DFT results

Sc₄PbGe₃ [Cm] by r2SCAN meta-GGA → average nearest-neighbor distance around Pb (CN = 9) 2.917 Å, average nearest-neighbor distance around Ge (CN = 9) 2.884 Å